## TiCu₃Ga₄ in P4/mmm
SevenNet-l3i5 (machine-learned potential) results
C44: 12.69 GPa
Poisson's ratio (Hill): 0.418
vL (polycrystal): 4.284 km s⁻¹
transverse sound velocity vt of the polycrystalline aggregate: 1.609 km s⁻¹
θD^el: 223.2 K